First-principles data

formula & case & theory & remark & result \\
\hline
4H-SiC & tin on the carbon site, 4H polytype, hexagonal (h) C site, charge +1, 1 unpaired electron, no free-carrier scattering, 1e20 defects/cm³, averaged over directions & r²SCAN + T-matrix and Boltzmann transport & this method missed its lab check on dopants that give free carriers; leaves out scattering by the defect's spin or reorientation; rough, as its electronic state depends on the k-points & LTC at 300 K with the defect modelled solely by its mass difference ΔM 157 W/(m K) \\
polar orthorhombic (Pca21) ZrO2 with Ge on 6.25% of the cation sites, with the dopants filling adjacent cation planes in turn, normal to the polar phase's c axis & stress-free, Zr30Ge2O64 cell, single domain, axis 1 the long one and 3 along the polarization as counted from fluorite & r²SCAN & not checked against measurements & elastic tensor component C44 70 GPa; elastic tensor component C55 38 GPa; elastic tensor component C66 84 GPa \\
MoCl5/fluorinated α-Al2O3(0001) (15.3 bridging F nm⁻²) & coverage 0.73 per nm², intact & rev-vdW-DF2//r²SCAN+rVV10 & not checked against measurements & adsorption energy, negative when adsorption is favourable -0.34 eV \\
first transition state in the aqueous cleavage of the Zr-N bond of Zr(OH)3-NHZr(OH)3 (a cluster model of the oxidised surface of a nitride of Zr) by HF & 3 further explicit waters, etchant at 1 mol/L, a path on which the metal first binds the new group; at this point: Zr-F forms & B3LYP-D4/C-PCM & - & Zr–N(leaving group) distance 2.207 Å; magnitude of the imaginary wavenumber 108 cm^-1; bond-forming Zr–F distance 3.006 Å; forming bond–leaving group bond angle 70 deg \\